DFT-PBE run on (0 0 1)-oriented K2NiF4-type Ba2RuO4 surface (No. 139), slab thickness = 6.7 Å finished: electronic density of states near the Fermi level (within about 0.2 eV) = 0.685 states/eV per atom
SCAN run on LiB2C4 (No. 65), neutral C_B center, periodic cell with 28 atoms finished: electronic density of states near the Fermi level (within about 0.4 eV) = 0.125 states/eV per atom
DFT (LDA) run on FeNiB (No. 46) finished: electronic density of states near the Fermi level (within about 0.2 eV) = 0.783 states/eV per atom, spin polarization near the Fermi level = -40.57 %, highest spin moment of any atom = 2.040 μ_B
DFT-r2SCAN run on (1 0 0)-oriented ZrTiSi2 surface (No. 11), slab thickness = 10.3 Å finished: WF = 3.53 eV
DFT-PBEsol run on (1 0 0)-oriented RuCuAl4 surface (No. 97), slab thickness = 11.9 Å finished: WF = 4.17 eV
DFT-r2SCAN run on Ac4O4Br3Cl (No. 107) finished: computed Eg = 4.79 eV
DFT-r2SCAN run on WMoN2 (No. 164), Hf_W center, 1/9 substitution finished: electronic density of states near the Fermi level (within about 0.4 eV) = 0.410 states/eV per atom
RPBE run on Ga5AlN6 (No. 156), O_N center (site 3 of 6), with 5.56% oxygen finished: computed width of the largest electronic gap close to EF = 1.289 eV, computed HOMO-LUMO gap = 0.000 eV
r2SCAN0 run on Sc2H3P3O9 (No. 176), neutral Vac_H center, periodic cell with 34 atoms finished: computed HOMO-LUMO gap = 4.605 eV, net spin magnetization integrated over the cell = 1 μ_B, highest spin moment of any atom = 0.106 μ_B
PET-OMat-S (machine-learned potential) run on Zr2CN (No. 166) finished: mean atomic volume = 12.6 Å3/atom
DFT-PBEsol run on dhcp Co (P63/mmc), (0001) surface, 4.0 Å film finished: magnetization M = 1.65 μB per atom
HSE06@PBE run on (11-20)-oriented In2AlP2As surface (No. 156), slab thickness = 4.2 Å finished: computed smallest valence-to-conduction band gap at the same k-point = 2.642 eV